{"formula": "La2Ir2Pt2P3 (lanthanum iridium platinum phosphide)", "sg": "I-4m2", "xc": "r2SCAN meta-GGA", "interband ε_2 at 3 eV": 14, "interband ε_2 at 5 eV": 11}
{"formula": "MgTiAu4 intermetallic", "sg": "P4/mmm", "xc": "r2SCAN meta-GGA", "density of states at the Fermi energy [per eV per atom]": 0.39}
{"formula": "Sr2AgIn4Ga3", "sg": "P-4m2", "xc": "r2SCAN meta-GGA", "interband ε_2 at 3 eV": 17, "interband ε_2 at 5 eV": 4.4}
{"formula": "YCu5Al7 intermetallic", "sg": "Imm2", "xc": "r2SCAN meta-GGA", "mean Y Bader volume [Å^3]": 15.4, "mean Cu Bader volume [Å^3]": 17.6, "mean Al Bader volume [Å^3]": 12.3}
{"formula": "RbCuPaS3 (rubidium copper protactinium sulfide)", "sg": "Cmcm", "xc": "r2SCAN+rVV10", "hole effective mass along [100] [m₀]": 19}
{"formula": "Tl3TmSc2Se6 (thallium thulium scandium selenide)", "sg": "C2/m", "xc": "r2SCAN+rVV10", "Sc–Se nearest-neighbor distance [Å]": 2.72, "Tm–Se nearest-neighbor distance [Å]": 2.80, "Tl–Se nearest-neighbor distance [Å]": 3.23}
{"formula": "Ce2YN3", "sg": "Immm", "xc": "r2SCAN meta-GGA", "intraband plasma frequency [eV]": 2.96, "rms Fermi velocity ⟨v_F²⟩^(1/2) [×10⁵ m/s]": 2.63, "figure of merit ρ_0λ [×10⁻¹⁶ Ω m²]": 20.6, "ω_p,min [eV]": 2.93, "largest principal plasma frequency [eV]": 2.99, "product of bulk resistivity and mean free path (ρ_0λ) along the optimal axis [×10⁻¹⁶ Ω m²]": 18.9}
{"formula": "Mg14NiZn intermetallic", "sg": "Amm2", "xc": "r2SCAN meta-GGA", "average net Bader charge per Ni atom [e]": -3.78, "average net Bader charge per Zn atom [e]": -2.75}
{"formula": "BaMg2Al2N4 (barium magnesium aluminum nitride)", "sg": "Cm", "xc": "r2SCAN meta-GGA", "mean Ba Bader volume [Å^3]": 21.5, "mean Mg Bader volume [Å^3]": 5.2, "mean Al Bader volume [Å^3]": 4.1, "mean N Bader volume [Å^3]": 18.8}
{"formula": "SrCaCd2Pb2 intermetallic", "sg": "P3m1", "xc": "r2SCAN meta-GGA", "Re(ε) at 633 nm": 14, "imaginary part of the dielectric constant at a wavelength of 633 nm": 52}
{"formula": "buetschliite-type K2Mn(SeO3)2", "xc": "r2SCAN+U", "elastic stiffness C11 [GPa]": 122, "elastic stiffness C12 [GPa]": 45.8, "elastic stiffness C13 [GPa]": 22.9, "elastic stiffness C33 [GPa]": 79.6, "elastic stiffness C44 [GPa]": 13.8, "elastic stiffness C14 [GPa]": -0.2}
{"formula": "In4Sn4Bi", "sg": "I4/mmm", "xc": "r2SCAN meta-GGA", "calculated density [g/cm^3]": 7.65}